First-principles data

Q: What does RPBE at r2SCAN's lattice give for the H(i)-Zr(Hf) complex in baddeleyite-type HfO2 (charge state -1, C1 symmetry)?
A: The length of the shortest H–Hf bond at the defect center is 1.983 Å.